| Formula | Symmetry | System | Theory | Remark | Magnetic moment [μ_B/atom] |
|---|---|---|---|---|---|
| MnS | R-3m, #166 | on the lattice of MnSe | PBEsol+U | - | 0.0 |
| MnFePtNi9 | Amm2, #38 | +4.5% uniaxial strain along [100] | DFT (PBEsol) | - | 1.0 |
| FeAs2O6 | Pmna, #53 | - | PBE+U | - | 0.4 |
| TiPt2Pd | P4mm | - | SCAN | doubtful | 0.2 |